Relaxed structures from a DFT study of Cl on C's site next to interstitial N in SiC (P63mc)

They can include metastable forms and reference structures, such as a clean host or a free molecule. Learned potentials proposed many of the starting structures, and made any amorphous part.

A periodic cell (C199ClNSi200, charge -1, net moment 1 μB), relaxed in DD-r2SCAN (15.1% exact exchange):
401
Lattice="15.3472 0 0 -7.6736 13.2911 0 0 0 20.0951" pbc="T T T"
Si 0 0.002 0
Si 6.136 0 -0.002
Si 9.206 -0.001 0.005
Si 12.278 0.001 0.007
Si -1.534 2.659 0.001
Si 7.672 2.66 0.004
Si 10.744 2.659 0.007
Si -3.069 5.317 0
Si 6.14 5.319 -0.001
Si 9.209 5.319 0.004
Si -4.603 7.975 -0.001
Si 4.606 7.976 -0.001
Si 7.675 7.976 0.001
Si -6.138 10.634 -0.001
Si -0.002 10.632 -0.002
Si 3.069 10.631 0.004
Si 6.141 10.633 0.004
C 0.003 0.003 1.883
C 3.073 -0.001 1.875
C 6.14 0.001 1.88
C 9.21 0.002 1.885
C 12.282 0.006 1.89
C -1.529 2.662 1.882
C 1.541 2.66 1.877
C 4.613 2.662 1.873
C 7.678 2.661 1.884
C 10.75 2.66 1.89
C -3.065 5.319 1.883
C 0.005 5.322 1.877
C 3.078 5.322 1.875
C 6.145 5.32 1.882
C 9.213 5.32 1.887
C -4.601 7.977 1.883
C -1.535 7.979 1.875
C 1.542 7.981 1.873
C 4.61 7.979 1.882
C 7.678 7.978 1.885
C -6.136 10.636 1.883
C -3.069 10.634 1.879
C 0.001 10.635 1.88
C 3.073 10.637 1.885
C 6.144 10.637 1.887
Si 0.004 1.777 2.511
Si 3.083 1.772 2.496
Si 6.145 1.774 2.51
Si 9.214 1.774 2.515
Si 12.288 1.779 2.524
Si -1.529 4.433 2.511
Si 1.545 4.437 2.5
Si 4.611 4.434 2.509
Si 7.679 4.433 2.515
Si 10.748 4.433 2.517
Si -3.065 7.09 2.512
Si 0.006 7.101 2.496
Si 3.075 7.094 2.509
Si 6.144 7.092 2.514
Si 9.213 7.091 2.515
Si -4.602 9.749 2.512
Si -1.533 9.75 2.508
Si 1.538 9.752 2.51
Si 4.609 9.751 2.515
Si 7.677 9.751 2.515
Si -6.136 12.409 2.512
Si -3.067 12.406 2.508
Si 0.001 12.407 2.511
Si 3.073 12.41 2.515
Si 6.143 12.41 2.517
C 0.013 1.78 4.398
C 3.098 1.769 4.372
C 6.152 1.773 4.395
C 9.218 1.774 4.401
C 12.298 1.784 4.419
C -1.522 4.439 4.398
C 1.552 4.441 4.381
C 4.617 4.435 4.396
C 7.684 4.433 4.402
C 10.752 4.432 4.405
C -3.062 7.09 4.402
C 0.011 7.116 4.372
C 3.079 7.098 4.396
C 6.147 7.094 4.403
C 9.215 7.091 4.404
C -4.6 9.75 4.401
C -1.532 9.753 4.397
C 1.541 9.758 4.395
C 4.611 9.755 4.403
C 7.678 9.752 4.404
C -6.134 12.411 4.402
C -3.064 12.405 4.397
C 0.003 12.407 4.397
C 3.075 12.414 4.401
C 6.144 12.413 4.405
Si 0.003 0.01 5.028
Si 3.08 0.005 5.017
Si 6.144 0.003 5.02
Si 9.21 0.002 5.022
Si 12.283 0.009 5.032
Si 1.572 2.656 4.979
Si 4.621 2.662 5.02
Si 7.684 2.658 5.023
Si 10.752 2.659 5.032
Si -3.059 5.315 5.028
Si 3.085 5.326 5.021
Si 6.15 5.32 5.025
Si 9.218 5.317 5.029
Si 0.016 5.351 4.979
Si -4.597 7.977 5.025
Si -1.526 7.982 5.017
Si 1.545 7.988 5.02
Si 4.612 7.984 5.025
Si 7.681 7.98 5.026
Si -6.134 10.639 5.025
Si -3.065 10.636 5.022
Si 0.004 10.637 5.02
Si 3.074 10.643 5.023
Si 6.144 10.642 5.029
Si -1.509 2.674 5.054
C 1.609 2.642 6.826
C 0.022 5.39 6.826
C -0.001 0.012 6.911
C 3.079 0.004 6.899
C 6.141 0.001 6.903
C 12.276 0.012 6.91
C 4.629 2.666 6.897
C 7.687 2.656 6.902
C 10.752 2.652 6.91
C -3.061 5.31 6.911
C 3.104 5.337 6.899
C 6.16 5.322 6.907
C 9.222 5.316 6.912
C -4.596 7.976 6.907
C -1.527 7.982 6.899
C 1.554 7.993 6.897
C 4.619 7.991 6.907
C 7.685 7.982 6.908
C -6.135 10.64 6.907
C -3.067 10.635 6.906
C 0.001 10.636 6.903
C 3.074 10.647 6.902
C 6.145 10.646 6.912
C 1.529 13.288 6.901
C -1.468 2.697 6.967
Si 0.168 3.642 7.428
Si 1.541 0.903 7.506
Si 4.612 0.9 7.53
Si 7.673 0.886 7.536
Si 10.731 0.88 7.54
Si 6.158 3.546 7.534
Si 9.214 3.541 7.544
Si 3.099 3.575 7.55
Si -1.518 6.201 7.506
Si 1.575 6.214 7.55
Si 4.631 6.219 7.533
Si 7.691 6.208 7.539
Si 10.757 6.201 7.541
Si -3.061 8.861 7.531
Si 0.015 8.862 7.53
Si 3.08 8.877 7.534
Si 6.152 8.874 7.539
Si 9.219 8.867 7.537
Si -4.6 11.527 7.531
Si -1.533 11.521 7.533
Si 1.534 11.52 7.536
Si 4.603 11.527 7.544
Si 7.679 11.533 7.541
Si 13.807 0.896 7.571
Si 12.283 3.535 7.571
N 1.01 4.128 8.883
C 13.707 0.725 9.438
C 4.612 0.887 9.423
C 7.654 0.88 9.429
C 10.68 0.85 9.425
C 1.516 0.959 9.395
C 9.155 3.543 9.432
C 12.085 3.535 9.438
C 3.276 3.562 9.436
C 6.185 3.554 9.424
C -1.482 6.151 9.395
C 4.661 6.236 9.42
C 7.699 6.215 9.427
C 10.76 6.203 9.429
C 1.653 6.373 9.436
C -3.058 8.85 9.422
C 0.004 8.868 9.423
C 3.101 8.897 9.424
C 6.162 8.877 9.427
C 9.222 8.869 9.426
C -4.608 11.535 9.422
C -1.541 11.516 9.424
C 1.519 11.506 9.429
C 4.575 11.475 9.432
C 7.682 11.534 9.429
Cl -0.667 3.16 9.813
Si 1.685 2.773 9.943
Si 0.174 5.39 9.943
Si 3.054 0.031 10.031
Si 15.32 0.026 10.046
Si 6.17 5.325 10.043
Si 9.218 5.313 10.049
Si 12.286 5.281 10.046
Si 3.135 5.355 10.03
Si -1.516 7.947 10.031
Si -4.597 7.971 10.045
Si 4.626 7.998 10.043
Si 7.688 7.984 10.046
Si -6.139 10.642 10.045
Si -3.073 10.631 10.042
Si -0.014 10.628 10.047
Si 6.14 10.644 10.049
Si -1.546 13.282 10.047
Si 10.629 2.623 10.079
Si 4.698 2.652 10.062
Si 7.664 2.653 10.054
Si 1.576 8.06 10.062
Si 3.06 10.628 10.054
Si 4.516 13.211 10.079
Si 1.497 13.27 10.055
Si 13.08 2.236 10.386
C 3.053 0.009 11.919
C 15.329 0.006 11.932
C 7.65 2.649 11.942
C 1.52 2.689 11.867
C 4.615 2.655 11.942
C 0.019 5.289 11.867
C 3.087 5.327 11.923
C 6.147 5.319 11.931
C 9.206 5.313 11.935
C 12.273 5.299 11.932
C -1.536 7.957 11.919
C 1.536 7.987 11.942
C 4.61 7.982 11.931
C 7.677 7.977 11.932
C 10.743 7.97 11.931
C -3.079 10.628 11.927
C -0.014 10.624 11.935
C 3.049 10.618 11.942
C 6.135 10.634 11.935
C 9.204 10.636 11.931
C -1.55 13.284 11.935
C 1.507 13.276 11.948
C 10.673 2.644 11.979
C 4.556 13.239 11.979
C 13.685 2.585 12.146
Si 3.053 1.788 12.531
Si 1.544 4.437 12.537
Si 0.005 7.068 12.531
Si -0.031 1.777 12.554
Si 6.127 1.763 12.574
Si 9.164 1.759 12.588
Si -1.547 4.402 12.554
Si 4.611 4.433 12.554
Si 7.672 4.424 12.562
Si 10.727 4.414 12.572
Si -3.071 7.074 12.552
Si 3.074 7.094 12.554
Si 6.141 7.091 12.556
Si 9.208 7.085 12.558
Si -4.611 9.743 12.556
Si -1.544 9.733 12.552
Si 1.52 9.742 12.574
Si 4.597 9.75 12.562
Si 7.67 9.749 12.558
Si -6.153 12.412 12.552
Si -3.086 12.405 12.552
Si -0.022 12.393 12.567
Si 3.035 12.374 12.588
Si 6.117 12.4 12.572
Si 12.17 1.711 12.664
C 3.056 1.776 14.433
C 1.532 4.43 14.437
C 4.603 4.43 14.447
C -3.076 7.082 14.446
C -0.004 7.076 14.433
C 3.068 7.089 14.447
C 6.137 7.088 14.449
C -4.612 9.743 14.448
C -1.544 9.738 14.445
C -6.149 12.404 14.446
C -3.083 12.402 14.445
C 12.221 1.74 14.533
C -0.001 1.77 14.453
C 6.128 1.765 14.461
C 9.181 1.759 14.476
C -1.538 4.432 14.453
C 7.669 4.425 14.455
C 10.737 4.42 14.465
C 9.204 7.084 14.451
C 1.523 9.742 14.461
C 4.597 9.747 14.455
C 7.667 9.746 14.451
C -0.018 12.395 14.459
C 3.044 12.389 14.476
C 6.127 12.406 14.465
Si 3.058 0.003 15.06
Si 15.34 0.001 15.072
Si 10.712 2.648 15.107
Si 13.792 2.647 15.062
Si 1.526 2.659 15.065
Si 4.593 2.658 15.064
Si 7.658 2.654 15.083
Si -0.004 5.31 15.065
Si 3.066 5.315 15.063
Si 6.136 5.315 15.069
Si 9.204 5.312 15.075
Si 12.274 5.311 15.072
Si -1.539 7.964 15.06
Si 1.528 7.966 15.064
Si 4.601 7.974 15.069
Si 7.67 7.974 15.069
Si 10.739 7.97 15.067
Si -3.078 10.629 15.065
Si -0.012 10.625 15.074
Si 3.057 10.623 15.083
Si 6.132 10.633 15.075
Si 9.202 10.633 15.067
Si -1.548 13.285 15.074
Si 1.515 13.28 15.089
Si 4.579 13.27 15.107
C 3.063 0.001 16.948
C -1.537 7.97 16.948
C 15.342 -0.001 16.958
C 1.531 2.659 16.952
C 4.597 2.658 16.951
C 7.665 2.658 16.966
C 10.726 2.658 16.983
C 13.805 2.655 16.956
C -0.002 5.314 16.952
C 3.067 5.316 16.95
C 6.136 5.317 16.955
C 9.203 5.315 16.961
C 12.273 5.313 16.958
C 1.53 7.969 16.951
C 4.602 7.973 16.955
C 7.671 7.974 16.955
C 10.74 7.972 16.953
C -3.074 10.631 16.95
C -0.007 10.629 16.958
C 3.064 10.626 16.966
C 6.135 10.63 16.961
C 9.204 10.632 16.953
C -1.542 13.288 16.958
C 1.525 13.286 16.971
C 4.595 13.277 16.983
Si 1.529 0.887 17.58
Si 4.597 0.886 17.58
Si 7.665 0.885 17.59
Si 10.735 0.882 17.599
Si 13.806 0.884 17.588
Si -0.006 3.541 17.579
Si 3.064 3.545 17.579
Si 6.132 3.545 17.584
Si 9.198 3.546 17.599
Si 12.272 3.541 17.588
Si -1.537 6.199 17.58
Si 1.532 6.199 17.579
Si 4.602 6.202 17.58
Si 7.671 6.203 17.585
Si 10.74 6.201 17.584
Si -3.072 8.858 17.577
Si -0.004 8.856 17.58
Si 3.066 8.855 17.584
Si 6.137 8.859 17.585
Si 9.206 8.86 17.581
Si -4.608 11.519 17.577
Si -1.54 11.516 17.584
Si 1.529 11.514 17.59
Si 4.6 11.51 17.599
Si 7.67 11.519 17.584
C 1.534 0.887 19.47
C 4.602 0.887 19.47
C 7.671 0.887 19.478
C 10.741 0.885 19.485
C 13.812 0.887 19.478
C -0.001 3.545 19.47
C 3.069 3.546 19.469
C 6.138 3.547 19.472
C 9.206 3.547 19.485
C 12.277 3.544 19.478
C -1.535 6.203 19.47
C 1.536 6.203 19.469
C 4.606 6.204 19.47
C 7.674 6.204 19.475
C 10.743 6.203 19.475
C -3.07 8.861 19.468
C 0 8.86 19.47
C 3.071 8.86 19.473
C 6.14 8.861 19.475
C 9.209 8.862 19.473
C -4.605 11.519 19.468
C -1.537 11.519 19.473
C 1.533 11.517 19.479
C 4.604 11.516 19.485
C 7.673 11.52 19.475
Si 3.069 0 20.089
Si 1.535 2.66 20.09
Si 4.605 2.661 20.089
Si 0.001 5.317 20.09
Si 3.072 5.319 20.089
Si -1.536 7.975 20.089
Si 1.537 7.975 20.089
Si -3.071 10.633 20.091

A periodic cell (C199ClNSi200), relaxed in r2SCAN:
401
Lattice="15.3894 0 0 -7.6947 13.3276 0 0 0 20.1543" pbc="T T T"
Si -0.001 0 0.002
Si -6.156 10.663 0.002
Si 6.155 10.663 0.002
C 4.575 2.681 1.818
C 10.813 2.681 1.818
C 6.122 5.359 1.818
C 9.267 5.359 1.818
C -1.547 13.285 1.818
C 1.546 13.285 1.818
C -0.001 0.001 1.891
C 3.077 0 1.887
C 12.311 0 1.887
C -1.534 2.668 1.885
C 1.533 2.668 1.885
C 7.694 2.666 1.91
C -3.074 5.334 1.879
C -0.001 5.333 1.887
C 3.073 5.334 1.879
C -4.613 8.001 1.885
C -1.538 7.996 1.887
C 1.537 7.996 1.887
C 4.612 8.001 1.885
C 7.694 7.997 1.887
C -6.156 10.662 1.891
C -3.079 10.657 1.885
C -0.001 10.657 1.879
C 3.078 10.657 1.885
C 6.155 10.662 1.891
Si 6.044 1.713 2.372
Si 9.344 1.713 2.372
Si 7.694 4.571 2.372
Si -0.001 1.779 2.521
Si 3.065 1.779 2.512
Si 12.324 1.779 2.512
Si -1.538 4.445 2.518
Si 1.537 4.445 2.518
Si 4.612 4.446 2.49
Si 10.777 4.446 2.49
Si -3.076 7.109 2.518
Si -0.001 7.108 2.52
Si 3.075 7.109 2.518
Si 6.147 7.119 2.512
Si 9.241 7.119 2.512
Si -4.616 9.774 2.521
Si -1.539 9.772 2.518
Si 1.538 9.772 2.518
Si 4.615 9.774 2.521
Si 7.694 9.775 2.523
Si -6.157 12.439 2.523
Si -3.083 12.428 2.512
Si -0.001 12.434 2.49
Si 3.082 12.428 2.512
Si 6.156 12.439 2.523
Si 7.694 2.666 4.082
C 6.067 1.726 4.198
C 9.322 1.726 4.198
C 7.694 4.545 4.198
C -0.001 1.779 4.416
C 3.081 1.784 4.415
C 12.307 1.784 4.415
C -1.541 4.444 4.414
C 1.54 4.444 4.414
C 4.623 4.439 4.394
C 10.766 4.439 4.394
C -3.079 7.106 4.414
C -0.001 7.108 4.415
C 3.078 7.106 4.414
C 6.151 7.102 4.415
C 9.237 7.102 4.415
C -4.616 9.773 4.416
C -1.538 9.775 4.414
C 1.537 9.775 4.414
C 4.615 9.773 4.416
C 7.694 9.77 4.418
C -6.153 12.441 4.418
C -3.07 12.44 4.415
C -0.001 12.447 4.394
C 3.069 12.44 4.415
C 6.152 12.441 4.418
Si -0.001 0.002 5.042
Si 3.084 0.004 5.042
Si 6.167 0.022 5.015
Si 9.222 0.022 5.015
Si 12.304 0.004 5.042
Si 1.54 2.667 5.04
Si 4.64 2.665 5.015
Si 10.748 2.665 5.015
Si 13.848 2.667 5.04
Si -0.001 5.332 5.039
Si 3.082 5.329 5.037
Si 6.168 5.311 5.015
Si 9.22 5.311 5.015
Si 12.306 5.329 5.037
Si -1.539 7.997 5.039
Si 1.538 7.997 5.039
Si 4.616 7.995 5.04
Si 7.694 7.989 5.042
Si 10.772 7.995 5.04
Si -6.155 10.662 5.042
Si -3.077 10.664 5.04
Si -0.001 10.668 5.037
Si 3.075 10.664 5.04
Si 6.154 10.662 5.042
Cl 7.694 2.666 6.033
C -0.001 0.001 6.93
C 3.085 0.005 6.933
C 6.178 0.05 6.94
C 9.21 0.05 6.94
C 12.303 0.005 6.933
C 1.547 2.665 6.928
C 4.671 2.661 6.94
C 10.718 2.661 6.94
C 13.842 2.665 6.928
C -0.001 5.33 6.927
C 3.088 5.325 6.929
C 6.186 5.287 6.94
C 9.202 5.287 6.94
C 12.3 5.325 6.929
C -1.541 7.998 6.927
C 1.54 7.998 6.927
C 4.622 7.99 6.928
C 7.694 7.988 6.933
C 10.767 7.99 6.928
C -6.156 10.662 6.93
C -3.075 10.671 6.928
C -0.001 10.675 6.929
C 3.074 10.671 6.928
C 6.154 10.662 6.93
Si 1.541 0.888 7.563
Si 4.623 0.893 7.585
Si 10.765 0.893 7.585
Si 13.847 0.888 7.563
Si 3.094 3.547 7.565
Si 12.295 3.547 7.566
Si -0.001 3.553 7.561
Si -1.544 6.218 7.559
Si 1.543 6.218 7.559
Si 4.631 6.21 7.566
Si 7.694 6.212 7.585
Si 10.757 6.21 7.566
Si -3.08 8.886 7.561
Si -0.001 8.89 7.559
Si 3.078 8.886 7.561
Si 6.158 8.884 7.563
Si 9.231 8.884 7.563
Si -4.617 11.554 7.563
Si -1.538 11.569 7.566
Si 1.537 11.569 7.566
Si 4.616 11.554 7.563
Si 7.694 11.551 7.561
Si 7.694 0.865 7.76
Si 6.134 3.566 7.76
Si 9.254 3.566 7.76
N 7.694 2.666 8.172
C 1.538 0.887 9.458
C 4.622 0.892 9.485
C 10.766 0.892 9.485
C 13.851 0.887 9.458
C -0.001 3.553 9.455
C 3.058 3.55 9.461
C 12.331 3.55 9.461
C -1.539 6.22 9.453
C 1.538 6.22 9.453
C 4.61 6.239 9.461
C 7.694 6.213 9.485
C 10.778 6.239 9.461
C -3.079 8.886 9.455
C -0.001 8.885 9.453
C 3.078 8.886 9.455
C 6.157 8.887 9.458
C 9.232 8.887 9.458
C -1.553 11.536 9.461
C 1.552 11.536 9.461
C -4.619 11.552 9.458
C 4.618 11.552 9.458
C 7.694 11.551 9.456
C 7.694 0.748 9.625
C 6.033 3.625 9.625
C 9.356 3.625 9.625
Si 7.694 2.666 10.014
Si -0.001 -0.001 10.08
Si 3.078 0.001 10.088
Si 12.311 0.001 10.088
Si -1.531 2.664 10.08
Si 1.53 2.664 10.08
Si 4.575 2.672 10.146
Si 10.813 2.672 10.146
Si -3.078 5.332 10.079
Si -0.001 5.331 10.075
Si 3.077 5.332 10.079
Si 6.13 5.365 10.146
Si 9.259 5.365 10.146
Si -4.615 8.005 10.08
Si -1.54 7.997 10.075
Si 1.539 7.997 10.075
Si 4.614 8.005 10.08
Si 7.694 7.997 10.088
Si -6.158 10.663 10.08
Si -3.084 10.656 10.08
Si -0.001 10.662 10.079
Si 3.083 10.656 10.08
Si 6.157 10.663 10.08
Si -1.555 13.289 10.146
Si 1.554 13.289 10.146
C -0.001 -0.001 11.969
C -1.537 2.663 11.971
C 1.536 2.663 11.971
C 4.596 2.657 12.017
C 7.694 2.666 11.977
C 10.793 2.657 12.017
C -3.079 5.331 11.969
C -0.001 5.331 11.965
C 3.078 5.331 11.969
C 6.153 5.354 12.017
C 9.235 5.354 12.017
C -4.619 8.001 11.971
C -1.54 7.997 11.965
C 1.539 7.997 11.965
C 4.618 8.001 11.971
C 7.694 8.004 11.978
C -6.157 10.663 11.969
C -3.082 10.662 11.971
C -0.001 10.663 11.969
C 3.081 10.662 11.971
C 6.156 10.663 11.969
C -4.623 13.325 11.978
C -1.558 13.315 12.017
C 1.557 13.315 12.017
C 4.622 13.325 11.978
Si -0.001 1.776 12.599
Si 3.067 1.77 12.62
Si 6.16 1.78 12.608
Si 9.228 1.78 12.608
Si 12.321 1.77 12.62
Si -1.539 4.441 12.595
Si 1.538 4.441 12.595
Si 4.614 4.444 12.614
Si 7.694 4.437 12.608
Si 10.774 4.444 12.614
Si -3.079 7.11 12.595
Si -0.001 7.108 12.593
Si 3.078 7.11 12.595
Si 6.156 7.121 12.62
Si 9.232 7.121 12.62
Si -4.619 9.775 12.599
Si -1.541 9.774 12.595
Si 1.54 9.774 12.595
Si 4.617 9.775 12.599
Si 7.694 9.778 12.601
Si -6.159 12.438 12.601
Si -3.09 12.434 12.62
Si -0.001 12.437 12.614
Si 3.089 12.434 12.62
Si 6.158 12.438 12.601
C -0.001 1.775 14.494
C 3.069 1.772 14.509
C 6.153 1.776 14.505
C 9.235 1.776 14.505
C 12.319 1.772 14.509
C -1.538 4.442 14.491
C 1.537 4.442 14.491
C 4.613 4.445 14.504
C 7.694 4.445 14.505
C 10.775 4.445 14.504
C -3.079 7.11 14.491
C -0.001 7.108 14.49
C 3.078 7.11 14.491
C 6.156 7.118 14.509
C 9.233 7.118 14.509
C -4.62 9.775 14.494
C -1.541 9.774 14.491
C 1.54 9.774 14.491
C 4.619 9.775 14.494
C 7.694 9.778 14.496
C -6.159 12.438 14.496
C -3.087 12.435 14.509
C -0.001 12.436 14.504
C 3.086 12.435 14.509
C 6.158 12.438 14.496
Si -0.001 -0.001 15.117
Si 6.153 -0.001 15.116
Si 9.236 -0.001 15.116
Si -1.535 2.664 15.117
Si 1.534 2.664 15.117
Si 4.614 2.665 15.116
Si 7.694 2.666 15.114
Si 10.775 2.665 15.116
Si -3.075 5.333 15.111
Si -0.001 5.331 15.111
Si 3.074 5.333 15.111
Si 6.155 5.335 15.116
Si 9.233 5.335 15.116
Si -4.617 8.002 15.117
Si -1.54 7.997 15.111
Si 1.539 7.997 15.111
Si 4.615 8.002 15.117
Si 7.694 8.005 15.123
Si -6.157 10.663 15.117
Si -3.082 10.66 15.117
Si -0.001 10.659 15.111
Si 3.081 10.66 15.117
Si 6.156 10.663 15.117
Si -4.624 13.324 15.123
Si 4.623 13.324 15.123
C -0.001 0 17.008
C -1.535 2.666 17.003
C 1.534 2.666 17.003
C 4.612 2.667 17.004
C 7.694 2.666 17.001
C 10.776 2.667 17.004
C -3.073 5.335 16.996
C -0.001 5.332 17.002
C 3.072 5.335 16.996
C 6.153 5.334 17.004
C 9.236 5.334 17.004
C -4.615 8.001 17.003
C -1.539 7.997 17.002
C 1.538 7.997 17.002
C 4.614 8.001 17.003
C 7.694 8.003 17.008
C -6.157 10.663 17.008
C -3.081 10.658 17.003
C -0.001 10.656 16.996
C 3.08 10.658 17.003
C 6.156 10.663 17.008
C -4.622 13.325 17.008
C -1.541 13.324 17.004
C 1.54 13.324 17.004
C 4.621 13.325 17.008
Si 1.536 0.889 17.635
Si 4.612 0.886 17.623
Si 7.694 0.889 17.62
Si 10.777 0.886 17.623
Si 13.852 0.889 17.635
Si -0.001 3.556 17.633
Si 3.069 3.559 17.62
Si 6.155 3.555 17.62
Si 9.233 3.555 17.62
Si 12.319 3.559 17.62
Si -1.537 6.222 17.63
Si 1.536 6.222 17.63
Si 4.608 6.225 17.62
Si 7.694 6.225 17.623
Si 10.78 6.225 17.62
Si -3.077 8.885 17.633
Si -0.001 8.882 17.63
Si 3.076 8.885 17.633
Si 6.154 8.887 17.635
Si 9.235 8.887 17.635
Si -4.618 11.549 17.635
Si -1.54 11.542 17.62
Si 1.539 11.542 17.62
Si 4.617 11.549 17.635
Si 7.694 11.551 17.637
C 1.537 0.89 19.532
C 4.612 0.886 19.513
C 7.694 0.887 19.518
C 10.777 0.886 19.513
C 13.851 0.89 19.532
C -0.001 3.557 19.529
C 3.063 3.563 19.507
C 6.153 3.556 19.518
C 9.235 3.556 19.518
C 12.326 3.563 19.507
C -1.535 6.222 19.526
C 1.534 6.222 19.526
C 4.602 6.228 19.507
C 7.694 6.225 19.513
C 10.787 6.228 19.507
C -3.076 8.884 19.529
C -0.001 8.881 19.526
C 3.075 8.884 19.529
C 6.154 8.886 19.532
C 9.235 8.886 19.532
C -4.617 11.549 19.532
C -1.539 11.534 19.507
C 1.538 11.534 19.507
C 4.616 11.549 19.532
C 7.694 11.551 19.534
Si 3.076 -0.001 20.149
Si 12.313 -0.001 20.149
Si -1.536 2.668 20.148
Si 1.535 2.668 20.148
Si 4.594 2.673 20.104
Si 7.694 2.666 20.123
Si 10.794 2.673 20.104
Si -3.071 5.336 20.141
Si 3.07 5.336 20.141
Si 6.138 5.347 20.104
Si 9.251 5.347 20.104
Si -4.614 7.999 20.148
Si 4.613 7.999 20.148
Si 7.694 7.999 20.149
Si -3.078 10.658 20.148
Si -0.001 10.654 20.141
Si 3.077 10.658 20.148
Si -1.544 13.305 20.104
Si 1.543 13.305 20.104
Si -0.001 5.333 20.152
Si -1.538 7.996 20.152
Si 1.537 7.996 20.152
